Calculated properties

compound & space group & case & method & remark & result \\
\hline
NiAuIn & Imma & +0.8% uniaxial strain along [010] & SevenNet-0 (machine-learned potential) & doubtful: it relaxed to a cell whose proportions differ from the given one's by over 8% & energy relative to the unstrained cell 0.210 meV/atom; uniaxial stress, positive in tension 0.457 GPa \\
Fe14CoNi & I4/mmm & +2% biaxial strain in the (001) plane, other dimensions held & MACE-MPA-0 (machine-learned potential) & - & energy relative to the unstrained cell 12.53 meV/atom; mean in-plane stress, positive in tension 8.137 GPa \\
MgBi2O6 & P-31m & - & MACE-MPA-0 (machine-learned potential) & - & bulk modulus 100 GPa \\
Mn$_{2}$FePd$_{9}$ & P-3m1, no. 164 & - & DFT (PBEsol) & - & net magnetic moment 1.1 μB/atom \\
tetragonal perovskite SrSnO$_{3}$ & - & under 6 GPa & mBJ & - & onset of strong absorption (10 per μm) 5.584 eV; reflectance at 589 nm 8.562 %; refractive index at 589 nm 1.827; extinction coefficient at 589 nm 0.000; refractive index at 193 nm 2.055; extinction coefficient at 193 nm 0.203 \\
TaPt$_{6}$Sb & P4/mmm, no. 123 & - & DFT (PBEsol) & without LO-TO splitting & highest zone-center phonon frequency 174 cm-1 \\
HfWN & P4/nmm & - & r²SCAN+rVV10 & - & formation energy -1.3 eV/atom \\
Ir$_{3}$AgCu$_{2}$ & P3m1, no. 156 & biaxially strained by -0.5% in the (10-10) plane & r²SCAN-L & - & density of states within about 0.2 eV of the Fermi level 0.837 states/eV per atom \\
Zn$_{4}$InAlO$_{7}$ & P6$_{3}$/mmc, no. 194 & uniaxially strained by -2.4% along [1-100], zero transverse strain & r2SCAN meta-GGA & - & energy relative to the unstrained cell 5.170 meV/atom; uniaxial stress, positive in tension -5.988 GPa \\
Mn$_{3}$CoPt$_{4}$ & C2/m, no. 12 & - & PET-OMat-S (machine-learned potential) & not the ground state & volume 14 Å³/atom \\
In$_{2}$MnZnF$_{6}$ & Fm-3m, no. 225 & uniaxial strain ∥ [110]: -3% & N12 & - & net magnetic moment 0.5 μB/atom \\
UCo$_{4}$Sn & F-43m, no. 216 & - & r2SCAN meta-GGA & - & density of states within about 0.2 eV of the Fermi level 1.085 states/eV per atom \\